According to r2SCAN+U, PuBa2K3O6 (C2/m, No. 12) has a magnetisation of 0.15 T.
At the r2SCAN+rVV10 level, Cs2IrBr4Cl2 (I4/mmm) shows a magnetisation of 0.041 T and a spin polarisation at Fermi level of -100 %.